Computed values

Task: estimate the DFT-PBEsol result for BaLaMgO6Sb [Pc].
Answer: ΔHf -2.65 eV atom⁻¹

Task: estimate the r2SCAN+rVV10 result for Be2Se3Zn [Imm2].
Answer: ΔHf -0.89 eV atom⁻¹

Q: What does r2SCAN+rVV10 give for ClHg2O [P-1]?
A: The ΔHf is -0.55 eV atom⁻¹.

Q: What does r2SCAN+rVV10 give for SSeSn [Pnma]?
A: The ΔHf is -0.41 eV atom⁻¹.

Task: estimate the DFT-r2SCAN result for Ba2IrNaO6 [Fm-3m].
Answer: ΔHf -1.98 eV atom⁻¹

Task: estimate the DFT-r2SCAN result for Ag13N11Ta12 [P-3m1].
Answer: ΔHf -0.79 eV atom⁻¹

Task: estimate the DFT-PBEsol result for Ca2Cu2Zn [Immm].
Answer: ΔHf -0.17 eV atom⁻¹

Q: What does DFT-r2SCAN give for C14LiO9Ta5Ti16 [Cm]?
A: The ΔHf is -1.65 eV atom⁻¹.

Q: What does r2SCAN+rVV10 give for Mg2Se4Si [I-4]?
A: The ΔHf is -1.01 eV atom⁻¹.

Q: What does HSEsol give for BrCsPb26Se26 [Fm-3m]?
A: The ΔHf is -0.62 eV atom⁻¹.

Q: What does r2SCAN+rVV10 give for O33Te16 [P1]?
A: The ΔHf is -1.08 eV atom⁻¹.

Q: What does DFT-r2SCAN give for Cs2Ge5La3Se7Y3 [P1]?
A: The ΔHf is -1.47 eV atom⁻¹.